Simulation summary

Crystal & Space group & observed & Method & Result \\
\hline
La3Rh8Sn & R3m & - & r2SCAN & volume-normalized absorption cross section of a small nanosphere in water (400–700 nm) 14 μm²/μm³; volume-normalized absorption cross section of a small nanosphere in water (700–1350 nm) 3.2 μm²/μm³ \\
MoMnFeAl intermetallic & F-43m & - & r2SCAN & Pugh's ratio B/G 1.63; vl 6.14 km s⁻¹; transverse wave speed cT 3.57 km s⁻¹; average elastic wave velocity vm 3.96 km s⁻¹; T_Debye 496 K; κ_min 1.3 W m-1 K-1 \\
ordered Ta0.5Nb0.5Co2 & F-43m & - & r2SCAN & real part of the dielectric function at 633 nm -2.2; imaginary part of the dielectric constant at a wavelength of 633 nm 27 \\
P2H & C2/m & P2H (phase not stated): density = 1.83 g/cm³ (292 K) & r2SCAN+rVV10 & elastic shear modulus 15.1 GPa; E 37.0 GPa; negative ratio of transverse to axial strain 0.22; crystal density 2.07 g/cm³; bulk modulus under hydrostatic loading 14.5 GPa; universal anisotropy 5.4 \\
RhIrB (rhodium iridium boride) & P21/m & - & r2SCAN & average Bader charge of Rh -0.06 e; average Bader charge of Ir -0.24 e; average Bader charge of B 0.30 e \\
RbScSn2F8 (rubidium scandium tin fluoride) & P-1 & - & HSE06 & computed lowest direct bandgap 4.43 eV; computed electronic band gap Eg with SOC included 4.07 eV; computed smallest direct gap including spin–orbit coupling (SOC) 4.40 eV \\
RbCdUBr6 (rubidium cadmium uranium bromide) & P-31c & - & r2SCAN+U & average Bader charge of Rb 0.88 e; average Bader charge of Cd 1.11 e; average Bader charge of U 2.04 e; average Bader charge of Br -0.67 e \\
GaPoBr & Pnnm & - & r2SCAN+rVV10 & Ga 4s orbital occupancy per atom 1.2; occupied Ga 4s band center relative to the valence band maximum -6.28 eV; Ga 4p orbital occupancy per atom 1.8; Po 6p orbital occupancy per atom 3.9; occupied Po 6p band center relative to the valence band maximum -2.19 eV; Br 4p orbital occupancy per atom 5.4 \\
ordered SnTe0.25Se0.75 & Pm & - & HSE06 & computed band-gap energy 0.86 eV \\
AgSnSb & F-43m & - & r2SCAN+rVV10 & volume per atom 25.9 Å3/atom \\
FrVBr3 & P63/mmc & - & r2SCAN+U+rVV10 & electron density-of-states effective mass 4.5 m0; conduction-band effective DOS at 300 K 2.4e+20 per cm³; separation between the lowest conduction band and the next one of the same spin 0.00 eV; hole mass 9.0 m0; hole density-of-states effective mass 14 m0; hole effective density of states (Nv) at 300 K 1.3e+21 per cm³ \\
AlHf4S8 (aluminum hafnium sulfide) & F-43m & - & r2SCAN & electric field gradient (EFG) Vzz at aluminum nuclei 0.00 ×10²¹ V/m²; electric field gradient (EFG) Vzz at hafnium nuclei 2.04 ×10²¹ V/m²; asymmetry parameter of the electric field gradient at Hf 0.00; Hf quadrupolar coupling constant CQ (absolute value) 166 MHz; highest NQR transition frequency for Hf 35.6 MHz \\